## amorphous HfO2 with 6.7 OH per nm², reaction C3H4F3S* + H* → CF3C2H4SH at a full inhibitor layer of CF3C2H4SH (bound by CF3C2H4SH + OH* → C3H4SF3* + H2O; 3.3 per nm²), 1.19 nm² cell
HSE06-D3(BJ)//r²SCAN+rVV10 results
remark: r2SCAN+rVV10 missed its lab check on layers' densities and losses; one patch of a glass that a learned potential made
reaction energy (to the adsorbed products): 1.12 eV
reaction energy (to the separated products): 2.61 eV
desorption energy of the gaseous product: 1.50 eV